DFT results

With G₀W₀@HSE06, we obtain for SiTe in R3m (start: HSE06) a least direct gap by G0W0 from HSE06 of 0.42 eV and an excess of the least direct gap over the band gap by G0W0 from HSE06 of 0.25 eV.